Relaxed structures from a DFT study of O on F's site in CaF2 (Fm-3m)

They can include metastable forms, forms that only their symmetry keeps from distorting, and reference structures, such as a clean host or a free molecule. Many lattices were held, and may come from another functional. Learned potentials proposed many of the starting structures, and made any amorphous part.

A supercell with the defect (24 Ca, 47 F and 1 O atoms, charge -1), relaxed in r2SCAN:
72
Lattice="2.7193 5.4386 8.1578 -5.4386 -2.7193 8.1578 10.8771 -2.7193 2.7193" pbc="T T T"
Ca 2.696 0.006 2.699
F -1.356 -1.359 4.084
F 1.353 -1.355 4.071
F 4.07 -1.354 4.066
F 6.789 -1.385 4.075
F 4.077 1.346 4.071
F 1.361 1.359 4.084
F 9.512 -1.352 4.202
Ca 0.003 -0.003 5.446
Ca 5.455 -0.018 5.435
Ca 2.722 2.714 5.438
Ca 8.14 -2.714 5.461
F -1.322 -1.361 6.798
F 1.37 -1.369 6.787
F 4.071 -1.363 6.788
F 6.806 -1.349 6.802
F 1.358 1.319 6.798
F 4.083 1.358 6.789
F 6.789 1.368 6.796
F 9.522 -1.366 6.852
Ca 5.416 2.742 8.147
Ca 5.361 -2.8 8.24
Ca 0.005 -2.726 8.152
Ca -2.718 0.002 8.163
Ca 2.726 -0.005 8.151
Ca 8.154 0.004 8.163
Ca -0.003 2.718 8.163
F 1.254 -4.08 9.514
O 4.078 -4.078 9.521
F 6.909 -4.079 9.523
F -1.355 -1.363 9.517
F 1.362 -1.364 9.497
F 6.801 -1.357 9.538
F 9.52 -1.361 9.537
F -4.084 -1.327 9.525
F 4.082 -1.251 9.514
F -1.348 1.345 9.527
F 12.24 1.25 9.525
F 1.365 1.357 9.517
F 4.071 1.405 9.506
F 6.788 1.372 9.497
F 9.511 1.354 9.538
F 1.324 4.08 9.526
F 4.057 4.103 9.511
F 6.75 4.083 9.507
Ca 5.352 -5.352 10.805
Ca 2.802 -2.802 10.802
Ca 0.025 -0.025 10.881
Ca 5.437 0.008 10.868
Ca 2.713 2.741 10.857
Ca 8.15 2.72 10.868
F 1.365 -1.364 12.244
F 4.1 -1.354 12.232
F 6.809 -1.343 12.246
F -1.339 1.341 12.229
F 1.37 1.358 12.229
F 4.076 1.37 12.223
F 6.792 1.364 12.195
F 9.503 1.35 12.247
Ca 5.433 -2.701 13.619
Ca 2.737 -0.016 13.593
Ca 8.161 -0.003 13.598
Ca 0.005 2.717 13.596
Ca 5.442 2.716 13.587
F 6.801 1.359 14.85
F -1.363 1.362 14.933
F 1.364 1.359 14.946
F 4.08 1.365 14.946
F 4.071 -1.364 14.961
F 6.819 -1.361 14.966
F 9.515 1.336 14.966
Ca 5.52 0.078 16.398

A supercell with the defect (24 Ca, 47 F and 1 O atoms, charge -1), relaxed in HSE06:
72
Lattice="2.7193 5.4386 8.1578 -5.4386 -2.7193 8.1578 10.8771 -2.7193 2.7193" pbc="T T T"
Ca 2.696 0.006 2.698
F -1.358 -1.361 4.085
F 1.353 -1.355 4.071
F 4.069 -1.356 4.065
F 6.79 -1.384 4.075
F 4.078 1.348 4.071
F 1.36 1.357 4.084
F 9.511 -1.354 4.203
Ca 0.003 -0.003 5.447
Ca 5.455 -0.018 5.435
Ca 2.722 2.715 5.438
Ca 8.139 -2.714 5.462
F -1.319 -1.359 6.799
F 1.371 -1.37 6.786
F 4.072 -1.362 6.787
F 6.804 -1.352 6.802
F 1.36 1.319 6.799
F 4.08 1.356 6.789
F 6.789 1.368 6.796
F 9.523 -1.365 6.856
Ca 5.414 2.743 8.147
Ca 5.357 -2.803 8.243
Ca 0.005 -2.727 8.152
Ca -2.718 0.002 8.163
Ca 2.727 -0.005 8.151
Ca 8.154 0.004 8.163
Ca -0.002 2.718 8.163
F 1.252 -4.08 9.514
O 4.078 -4.078 9.52
F 6.908 -4.081 9.525
F -1.357 -1.365 9.517
F 1.363 -1.364 9.497
F 6.803 -1.355 9.539
F 9.52 -1.361 9.538
F -4.082 -1.325 9.526
F 4.081 -1.251 9.513
F -1.347 1.345 9.527
F 12.238 1.25 9.525
F 1.364 1.355 9.517
F 4.073 1.409 9.505
F 6.787 1.371 9.495
F 9.513 1.356 9.538
F 1.324 4.082 9.526
F 4.054 4.105 9.511
F 6.75 4.084 9.506
Ca 5.348 -5.348 10.803
Ca 2.804 -2.804 10.799
Ca 0.025 -0.026 10.88
Ca 5.437 0.008 10.867
Ca 2.713 2.742 10.856
Ca 8.149 2.72 10.867
F 1.365 -1.364 12.242
F 4.103 -1.353 12.232
F 6.809 -1.344 12.248
F -1.34 1.34 12.228
F 9.501 1.348 12.247
F 1.372 1.36 12.229
F 4.075 1.369 12.223
F 6.793 1.364 12.192
Ca 5.433 -2.702 13.62
Ca 2.738 -0.017 13.593
Ca 8.161 -0.004 13.598
Ca 0.005 2.716 13.596
Ca 5.442 2.715 13.587
F 6.799 1.358 14.848
F -1.362 1.361 14.933
F 1.362 1.357 14.946
F 4.081 1.367 14.946
F 4.071 -1.366 14.96
F 6.821 -1.359 14.967
F 9.517 1.337 14.967
Ca 5.522 0.081 16.401

A supercell with the defect (24 Ca, 47 F and 1 O atoms, charge -1), relaxed in PBEsol:
72
Lattice="2.7193 5.4386 8.1578 -5.4386 -2.7193 8.1578 10.8771 -2.7193 2.7193" pbc="T T T"
Ca 2.696 0.005 2.698
F -1.359 -1.361 4.084
F 1.353 -1.353 4.073
F 4.069 -1.356 4.065
F 6.79 -1.384 4.073
F 4.077 1.348 4.071
F 1.36 1.358 4.084
F 9.511 -1.354 4.197
Ca 0.002 -0.003 5.447
Ca 5.456 -0.017 5.435
Ca 2.722 2.715 5.438
Ca 8.139 -2.714 5.462
F -1.321 -1.359 6.799
F 1.37 -1.37 6.787
F 4.072 -1.361 6.787
F 6.808 -1.347 6.797
F 1.359 1.321 6.799
F 4.08 1.357 6.788
F 6.788 1.37 6.798
F 9.524 -1.366 6.853
Ca 5.415 2.743 8.148
Ca 5.356 -2.804 8.244
Ca 0.005 -2.726 8.151
Ca -2.719 0.002 8.163
Ca 2.726 -0.006 8.151
Ca 8.154 0.004 8.161
Ca -0.003 2.718 8.163
F 1.257 -4.081 9.513
O 4.078 -4.078 9.52
F 6.903 -4.081 9.525
F -1.357 -1.365 9.517
F 1.363 -1.363 9.497
F 6.802 -1.356 9.538
F 9.519 -1.361 9.537
F -4.082 -1.325 9.526
F 4.081 -1.257 9.513
F -1.347 1.346 9.527
F 12.238 1.254 9.525
F 1.365 1.356 9.517
F 4.074 1.404 9.505
F 6.787 1.37 9.497
F 9.513 1.355 9.538
F 1.325 4.082 9.526
F 4.059 4.099 9.515
F 6.754 4.084 9.506
Ca 5.347 -5.348 10.802
Ca 2.805 -2.806 10.798
Ca 0.025 -0.025 10.881
Ca 5.438 0.007 10.867
Ca 2.714 2.742 10.856
Ca 8.15 2.72 10.867
F 1.361 -1.361 12.246
F 4.103 -1.353 12.231
F 6.809 -1.344 12.248
F -1.341 1.34 12.228
F 9.502 1.348 12.248
F 1.372 1.361 12.229
F 4.075 1.369 12.223
F 6.793 1.364 12.195
Ca 5.433 -2.701 13.619
Ca 2.737 -0.018 13.593
Ca 8.161 -0.004 13.599
Ca 0.005 2.716 13.596
Ca 5.442 2.715 13.587
F -1.362 1.361 14.933
F 1.362 1.359 14.946
F 4.081 1.367 14.946
F 6.799 1.359 14.853
F 4.067 -1.369 14.955
F 6.821 -1.359 14.968
F 9.517 1.337 14.968
Ca 5.523 0.082 16.402

A supercell with the defect (24 Ca, 47 F and 1 O atoms, charge -1), relaxed in RPBE:
72
Lattice="2.7193 5.4386 8.1578 -5.4386 -2.7193 8.1578 10.8771 -2.7193 2.7193" pbc="T T T"
Ca 2.695 0.007 2.697
F -1.359 -1.361 4.084
F 1.353 -1.353 4.07
F 4.068 -1.355 4.064
F 6.791 -1.383 4.074
F 4.079 1.346 4.071
F 1.36 1.358 4.084
F 9.511 -1.353 4.201
Ca 0.002 -0.002 5.446
Ca 5.456 -0.019 5.434
Ca 2.723 2.714 5.437
Ca 8.137 -2.714 5.464
F -1.321 -1.359 6.799
F 1.371 -1.371 6.786
F 4.074 -1.363 6.788
F 6.801 -1.354 6.806
F 1.36 1.32 6.799
F 4.082 1.356 6.787
F 6.79 1.368 6.795
F 9.522 -1.364 6.854
Ca 5.414 2.744 8.146
Ca 5.358 -2.803 8.243
Ca 0.005 -2.727 8.151
Ca -2.718 0.003 8.164
Ca 2.727 -0.005 8.151
Ca 8.153 0.005 8.163
Ca -0.003 2.718 8.164
F 1.255 -4.081 9.515
O 4.077 -4.077 9.52
F 6.905 -4.081 9.525
F -1.356 -1.365 9.517
F 1.365 -1.365 9.498
F 6.801 -1.356 9.537
F 9.519 -1.361 9.537
F -4.084 -1.325 9.525
F 4.081 -1.255 9.514
F -1.346 1.345 9.528
F 12.238 1.253 9.525
F 1.365 1.356 9.517
F 4.074 1.407 9.505
F 6.786 1.371 9.495
F 9.513 1.356 9.537
F 1.324 4.084 9.526
F 4.052 4.106 9.508
F 6.75 4.084 9.506
Ca 5.347 -5.348 10.803
Ca 2.804 -2.805 10.8
Ca 0.028 -0.028 10.881
Ca 5.438 0.008 10.867
Ca 2.712 2.743 10.855
Ca 8.149 2.72 10.867
F 1.368 -1.368 12.24
F 4.102 -1.354 12.232
F 6.808 -1.344 12.248
F -1.339 1.339 12.228
F 9.501 1.349 12.248
F 1.373 1.359 12.229
F 4.074 1.37 12.222
F 6.794 1.363 12.194
Ca 5.433 -2.699 13.622
Ca 2.739 -0.018 13.593
Ca 8.162 -0.005 13.599
Ca 0.005 2.715 13.595
Ca 5.442 2.716 13.586
F -1.364 1.364 14.934
F 1.363 1.357 14.945
F 4.082 1.365 14.946
F 6.799 1.359 14.851
F 4.074 -1.363 14.964
F 6.82 -1.358 14.969
F 9.516 1.337 14.969
Ca 5.522 0.081 16.401
